Relaxed structures from a DFT study of these cases, among others:
- the reaction Cd(NMe2)* + F* + HNMe2(g) → Cd(NMe2)2* + HF(g) at a top Cd atom (originally bonded to 7 F) on CdF2(111)
- the reaction Cd(NMe2)2* → Cd vacancy + Cd(NMe2)2(g) at a top Cd atom (originally bonded to 7 F) on CdF2(111)
- the reaction Cd* + 2 F* → Cd vacancy + CdF2(g) at a top Cd atom (originally bonded to 7 F) on CdF2(111)
- the reaction Cd* + 2 F* + 2 HNMe2(g) → Cd vacancy + Cd(NMe2)2(g) + 2 HF(g) at a top Cd atom (originally bonded to 7 F) on CdF2(111)
- the etch reaction CdF2(s) + 2 HNMe2(g) → Cd(NMe2)2(g) + 2 HF(g) of bulk CdF2 (Fm-3m)
- the reaction Cd(NMe2)* + F* + Ga(NMe2)3(g) → Cd(NMe2)2* + GaF(NMe2)2(g) at a top Cd atom (originally bonded to 7 F) on CdF2(111)
- the reaction Cd* + 2 F* + 2 Ga(NMe2)3(g) → Cd vacancy + Cd(NMe2)2(g) + 2 GaF(NMe2)2(g) at a top Cd atom (originally bonded to 7 F) on CdF2(111)
- a top Cd atom (originally bonded to 7 F) carrying 1 NMe2 (the surface has 1 F fewer) on CdF2(111)

They can include metastable forms and reference structures, such as a clean host or a free molecule. Learned potentials proposed many of the starting structures, and made any amorphous part.

A slab (C4Cd36F70H12N2), relaxed in r2SCAN+rVV10 with the first 24 atoms held:
124
Lattice="13.1402 0 0 6.5701 11.3798 0 0 0 27.5" pbc="T T F"
F 0 -0.001 6.001
F 6.57 0 6.001
F 3.285 1.897 6.001
F 9.856 1.896 6
F 6.569 3.794 6.001
F 13.14 3.795 6.001
F 3.284 5.689 6.001
F 9.854 5.689 6.001
F 6.571 7.588 6.001
F 13.14 7.586 6.001
F 9.855 9.484 6
F 16.425 9.484 6.001
Cd 2.191 0 6.79
Cd 8.761 0 6.79
Cd 5.476 1.897 6.79
Cd 12.045 1.897 6.79
Cd 2.19 3.793 6.79
Cd 8.761 3.793 6.791
Cd 5.476 5.689 6.791
Cd 12.046 5.69 6.79
Cd 8.76 7.586 6.79
Cd 15.331 7.586 6.79
Cd 5.476 9.483 6.79
Cd 12.046 9.483 6.789
F 10.946 0.001 7.539
F 7.668 9.481 7.54
F 4.395 0.002 7.563
F 1.1 1.906 7.556
F 7.672 1.894 7.578
F 4.386 3.786 7.584
F 10.945 3.807 7.563
F 7.657 5.69 7.571
F 14.228 5.691 7.583
F 4.375 7.573 7.573
F 10.945 7.591 7.577
F 14.24 9.476 7.57
F 5.503 1.891 9.143
F 12.023 1.903 9.081
F 2.212 3.824 9.125
F 8.735 3.814 9.123
F 5.477 5.684 9.131
F 12.032 5.714 9.141
F 8.735 7.574 9.124
F 15.331 7.586 9.128
F 12.076 9.475 9.122
F 18.605 9.475 9.088
F 8.776 11.366 9.081
F 15.332 11.352 9.125
Cd 10.958 0.023 9.834
Cd 1.1 1.902 9.848
Cd 7.679 9.502 9.833
Cd 7.649 1.907 9.921
Cd 4.369 3.807 9.935
Cd 10.926 3.808 9.871
Cd 7.63 5.69 9.928
Cd 14.259 5.686 9.93
Cd 4.363 7.557 9.913
Cd 10.969 7.579 9.917
Cd 14.255 9.456 9.923
Cd 10.975 11.365 9.873
F 13.138 0.001 10.596
F 3.277 1.852 10.611
F 9.808 1.901 10.639
F 13.11 3.762 10.604
F 9.878 9.448 10.635
F 6.561 3.814 10.749
F 9.786 5.715 10.709
F 6.521 7.645 10.657
F 13.177 7.598 10.738
F 16.493 9.471 10.67
F 13.202 11.327 10.72
F 3.327 5.754 10.77
F 11.009 0.124 12.142
F 1.086 1.878 12.133
F 10.923 3.782 12.148
F 7.734 9.598 12.141
F 4.259 3.711 12.195
F 14.229 5.547 12.18
F 10.955 11.341 12.152
F 7.622 1.926 12.27
F 7.504 5.801 12.319
F 11.01 7.572 12.252
F 14.41 9.399 12.345
F 4.402 7.613 12.497
Cd 6.64 7.825 12.897
Cd 16.562 9.693 12.909
Cd 0.054 0.095 12.963
Cd 3.27 1.837 12.966
Cd 9.835 1.976 12.979
Cd 13.099 3.757 12.957
Cd 9.809 5.71 12.995
Cd 9.935 9.496 12.972
Cd 13.17 11.342 13.013
Cd 6.462 3.753 13.119
Cd 13.205 7.473 13.099
Cd 3.247 5.576 13.309
F 8.831 0.075 13.787
F 5.421 1.713 13.818
F 12.032 1.919 13.795
F 8.784 3.851 13.785
F 11.923 5.578 13.788
F 8.782 7.687 13.76
F 12.092 9.511 13.792
F 18.706 9.652 13.789
F 8.785 11.376 13.796
F 15.192 3.571 13.861
N 5.197 4.98 14.52
N 14.932 6.951 14.511
H 6.721 6.47 14.552
H 16.496 8.393 14.591
H 4.006 3.347 15.173
H 13.829 5.269 15.182
C 5.937 6.044 15.196
C 15.598 8.085 15.155
H 14.951 8.956 15.321
C 4.628 4.138 15.587
C 14.31 6.156 15.587
H 5.295 6.852 15.574
H 6.51 5.662 16.054
H 13.545 6.726 16.133
H 16.013 7.805 16.134
H 5.411 3.67 16.198
H 3.995 4.73 16.264
H 15.059 5.827 16.32

A slab (C4Cd36F70H12N2), relaxed in r2SCAN+rVV10 with the first 24 atoms held:
124
Lattice="13.1402 0 0 6.5701 11.3798 0 0 0 27.5" pbc="T T F"
F 0 -0.001 6.001
F 6.57 0 6.001
F 3.285 1.897 6.001
F 9.856 1.896 6
F 6.569 3.794 6.001
F 13.14 3.795 6.001
F 3.284 5.689 6.001
F 9.854 5.689 6.001
F 6.571 7.588 6.001
F 13.14 7.586 6.001
F 9.855 9.484 6
F 16.425 9.484 6.001
Cd 2.191 0 6.79
Cd 8.761 0 6.79
Cd 5.476 1.897 6.79
Cd 12.045 1.897 6.79
Cd 2.19 3.793 6.79
Cd 8.761 3.793 6.791
Cd 5.476 5.689 6.791
Cd 12.046 5.69 6.79
Cd 8.76 7.586 6.79
Cd 15.331 7.586 6.79
Cd 5.476 9.483 6.79
Cd 12.046 9.483 6.789
F 4.378 0 7.54
F 7.669 1.901 7.538
F 1.099 1.903 7.57
F 4.372 3.805 7.575
F 10.945 3.79 7.579
F 7.657 5.688 7.571
F 14.226 5.688 7.583
F 4.386 7.592 7.581
F 10.944 7.573 7.562
F 7.672 9.485 7.578
F 14.241 9.474 7.557
F 17.536 11.378 7.563
F 2.193 0.028 9.123
F 8.777 0.018 9.081
F 5.475 1.909 9.089
F 12.076 1.908 9.123
F 8.736 3.805 9.126
F 15.325 3.795 9.131
F 5.475 5.691 9.129
F 12.027 5.669 9.142
F 8.739 7.563 9.122
F 15.347 7.552 9.124
F 5.503 9.482 9.141
F 12.026 9.478 9.081
Cd 7.681 1.879 9.835
Cd 14.238 9.477 9.849
Cd 10.96 11.359 9.834
Cd 10.975 0.014 9.87
Cd 1.113 1.927 9.928
Cd 4.364 3.822 9.915
Cd 10.968 3.802 9.921
Cd 7.633 5.687 9.925
Cd 14.252 5.692 9.934
Cd 10.926 7.573 9.873
Cd 17.505 7.569 9.928
Cd 7.651 9.47 9.917
F 6.573 0.002 10.598
F 9.883 1.935 10.641
F 13.106 7.617 10.61
F 9.814 9.48 10.635
F 16.413 9.526 10.603
F 0.057 0.046 10.708
F 3.361 1.91 10.658
F 6.527 3.742 10.671
F 13.164 3.792 10.747
F 9.781 5.662 10.72
F 6.562 7.55 10.739
F 3.319 5.621 10.77
F 10.955 0.029 12.148
F 7.744 1.785 12.144
F 14.224 9.501 12.134
F 11.014 11.264 12.142
F 14.224 5.837 12.194
F 10.914 7.601 12.153
F 17.4 7.664 12.18
F 1.271 1.979 12.316
F 11.001 3.815 12.27
F 7.51 5.582 12.343
F 7.624 9.437 12.253
F 4.395 3.759 12.493
Cd 3.456 1.718 12.901
Cd 6.685 3.571 12.911
Cd 0.042 0.029 12.995
Cd 9.936 1.875 12.979
Cd 9.81 5.683 13.013
Cd 13.096 7.629 12.966
Cd 9.828 9.408 12.974
Cd 16.415 9.536 12.958
Cd 13.195 11.286 12.963
Cd 13.16 3.907 13.118
Cd 6.441 7.588 13.097
Cd 16.348 5.779 13.303
F 8.788 0 13.795
F 5.577 1.733 13.791
F 12.087 1.846 13.786
F 8.792 3.695 13.786
F 11.917 5.829 13.819
F 8.761 7.532 13.794
F 12.028 9.463 13.796
F 18.58 9.643 13.788
F 8.836 11.31 13.761
F 15.209 7.815 13.862
H 2.194 2.3 14.548
N 14.864 4.379 14.512
N 5.127 6.346 14.506
H 5.576 4.267 14.593
C 5.779 5.202 15.146
C 2.28 3.2 15.175
H 14.044 6.223 15.176
H 17.358 8.139 15.181
H 6.862 5.318 15.289
H 3.323 3.327 15.498
C 14.428 5.29 15.586
C 4.751 7.281 15.583
H 1.703 2.925 16.07
H 5.348 4.992 16.135
H 5.627 7.661 16.128
H 13.639 4.841 16.204
H 15.263 5.545 16.255
H 4.095 6.794 16.318

A molecule (C4CdH12N2), relaxed in r2SCAN+rVV10:
19
C4CdH12N2
Cd -0.073 0.065 -0.023
N -0.679 0.333 1.87
C -0.379 1.583 2.537
C -0.642 -0.775 2.799
H -0.427 2.422 1.839
H 0.614 1.601 3.019
H -1.118 1.774 3.33
H -0.893 -1.713 2.299
H -1.382 -0.621 3.598
H 0.336 -0.908 3.294
N 0.316 0.017 -1.989
C -0.661 -0.551 -2.893
C 1.664 -0.239 -2.448
H -1.678 -0.343 -2.554
H -0.565 -1.643 -3.02
H -0.552 -0.106 -3.894
H 2.398 0.213 -1.778
H 1.813 0.204 -3.445
H 1.906 -1.312 -2.539
